Calculated properties

amorphous SiO2 with 4.1 OH per nm², tetrakis(ethylmethylamido)hafnium adsorbed on a full inhibitor layer of acetic acid (bound by AcOH + OH* → C2H3O2* + H2O; 3.4 per nm²), less one molecule per cell,, 1.45 nm² cell by HSE06-D3(BJ)//r2SCAN+rVV10 (remark: not checked against measurements; one patch of a glass that a learned potential made; the slab has a lower form) -> energy change on adsorption of the intact molecule (negative if bound) -0.89 eV